trigonal GeTi3O8 [P312], [0001] axis strained by -4.5%, remaining dimensions unchanged / GFN1-xTB (tight binding) / lowest q = 0 optical phonon frequency ν_opt (minus sign if imaginary) -83.01 cm-1
SnWS2Se2, sheet / WC / DOS within ~0.2 eV of E_F 0.318 states/eV per atom
orthorhombic Rb2Ag8Te3Se3 [Pmm2] / DFT (PBEsol) / formation energy per atom -0.27 eV per atom
tetragonal Ti2Rh5Co2Al5 [P4mm] / rev-vdW-DF2 / DOS within ~0.4 eV of E_F 0.572 states/eV per atom / spin polarization near the Fermi level 2.34 % / largest local spin magnetic moment μ_spin 0.332 μ_B
WMoS4, sheet / SCAN / conduction band minimum below the vacuum level 4.31 eV
GaSbSeTe2, two-dimensional (2D) nanosheet, same cell size and shape as InSbSeTe2 / r2SCAN meta-GGA (remark: doubtful) / conduction band minimum below the vacuum level 4.70 eV
tetragonal ZrNbCN [P4mm], P4mm ordering, 17% unlike pairs / r²SCAN+D3(BJ)-ATM / DOS within ~0.4 eV of E_F 0.364 states/eV per atom
tetragonal PbCr2SiO6 [P4mm], same cell size and shape as PbCr2GeO6 / rev-vdW-DF2 / magnetization M 0.40 μ_B/atom
orthorhombic AlB3N3As [Pmm2] / DFT-LDA (remark: doubtful: it includes the strain energy of another functional's geometry) / formation energy per atom -0.53 eV per atom
hexagonal SnSi2 [P6/mmm] / SCAN (remark: doubtful: it includes the strain energy of another functional's geometry) / relative energy E_rel (reference: Imm2 structure) 449.9 meV/atom
rhombohedral Al2NP [R3m], [1-100] axis strained by +2%, remaining dimensions unchanged / PET-MAD-S 1.6 (machine-learned potential) / lowest q = 0 optical phonon frequency ν_opt (minus sign if imaginary) 166.6 cm-1
trigonal HgBeS2 [P3m1] / DFT-LDA (remark: doubtful; without LO-TO splitting) / highest phonon wavenumber at q = 0 (without LO–TO splitting) 607 cm-1
orthorhombic CsRbFeO2 [P212121] / PBE+U / magnetization M 0.00 μ_B/atom
tetragonal Hf3SnO8 [P-4m2], under 6 GPa pressure / r2SCAN meta-GGA / calculated energy gap 3.43 eV
tetragonal La2FeAlO6 [P4/mmm], under 5 GPa pressure / DFT (PBE) / atomic volume 11.0 A^3/atom
Ta4Co7Cu [C2/m], +0.5% biaxial strain in the (100) plane / DFT (PBEsol) / a-axis lattice constant 8.104 Å / unit-cell edge length b 4.764 Å / lattice parameter c 8.243 Å / mass density 13.31 g/cc / average nearest-neighbour interatomic distance 2.469 Å / minimum first-shell distance around Cu 2.350 Å
orthorhombic MgZnSiO4 [Imma], [001] axis strained by +2.4%, remaining dimensions unchanged / DFT (PBEsol) / average nearest-neighbour interatomic distance 1.794 Å / minimum first-shell distance around O 1.675 Å / maximum first-shell bond length around oxygen 1.682 Å
tetragonal BaCoAgIn2 [I4mm] / SevenNet-0 (machine-learned potential) / modulus of rigidity (Hill average) 13.63 GPa / Young's modulus (Voigt–Reuss–Hill average) 37.21 GPa / elastic constant C11 68.61 GPa / elastic constant C12 20.81 GPa / elastic constant C13 44.61 GPa / elastic constant C33 64.93 GPa
wurtzite magnesium telluride, ε_biax = -4.5% in the (0001) plane, all other strains zero / DFT (PBE) / calculated energy gap 2.64 eV; vs experimental value: unstrained MgTe (β, wurtzite, P63mc): band gap = 3.49 eV (direct)
monoclinic SnGeSiS6 [Cc], -2% (001) biaxial strain / r2SCAN meta-GGA / average electron effective mass 0.60 mₑ
orthorhombic Pb2BiTaO6 [Amm2], -1.5% (001) biaxial strain / HSE06@PBE / calculated energy gap 2.25 eV
NaEuCd2 [P4/mmm], on the lattice of NaEuTl2 / DFT (PBEsol) / D(E_F) 0.860 states/eV per atom / largest local spin magnetic moment μ_spin 6.819 μ_B
monoclinic Nb4AsP3 [Cm] / DFT (PBE) (remark: doubtful) / DOS within ~0.2 eV of E_F 0.161 states/eV per atom
NaCl-type scandium monosulfide / DFT (PBE) / mass density 3.602 g/cc / average nearest-neighbour interatomic distance 2.609 Å / a-axis lattice constant 5.217 Å / Sc-site bond length averaged over the 6 nearest neighbours 2.609 Å; vs experimental value: density = 3.66 g/cm³ (x-ray), a = 5.192 Å (NaCl type)